Se1 Te1 W1 (P-1, #2), ordered P-1 structure / r2SCAN+D3(BJ) / E_form -0.3 eV per atom
Ge1 Hg2 P4 Si1 (I-4, #82) / HSE06 hybrid DFT / E_form -0.1 eV per atom
Co1 Ni1 Si1 (P4/nmm, #129) / DFT (PBEsol) / E_form -0.4 eV per atom
As4 B1 Ga4 P1 (Imm2, #44) / SCAN+rVV10 (remark: doubtful: it includes the strain energy of another functional's geometry) / E_form -0.2 eV per atom
Ge2 Ni3 Pt1 (P3m1, #156) / DFT (PBEsol) / E_form -0.3 eV per atom
Bi2O2Te (I4/mmm) / SCAN+rVV10 / E_form -0.9 eV per atom
Lu1 Ni3 Si2 (P6/mmm, #191) / r2SCAN meta-GGA / E_form -0.7 eV per atom
Ge3 S5 Te1 (P3m1, #156) / HSE06+D3(BJ) (remark: doubtful: it includes the strain energy of another functional's geometry) / E_form -0.3 eV per atom
1T-tantalum disulfide / HSE06+D3(BJ) / E_form -1.3 eV per atom; vs lab value: TaS2 (phase not stated): formation enthalpy = -354 kJ/mol (298.15 K)
Cu2 Pt1 Sc3 (P4/mmm, #123) / DFT (PBEsol) / E_form -0.6 eV per atom
CoCu (P-3m1) / DFT (PBEsol) / E_form 0.0 eV per atom
Hf3ZrS6Se2 (C2/m) / r2SCAN+rVV10 / E_form -1.8 eV per atom
CsVF6 (F-43m) / DFT (PBEsol) / E_form -2.9 eV per atom
AuZn5 (Cmmm) / TPSS (remark: doubtful: it includes the strain energy of another functional's geometry) / E_form -0.1 eV per atom
tungsten oxytetrabromide (I4, #79) / r2SCAN meta-GGA (remark: doubtful: it includes the strain energy of another functional's geometry) / E_form -1.1 eV per atom; vs lab value: formation enthalpy = -130.1 kcal/mol, or -0.9403 eV/atom (298 K)
Al4 As1 N3 (Cm, #8) / SCAN (remark: doubtful: it includes the strain energy of another functional's geometry) / E_form -1.0 eV per atom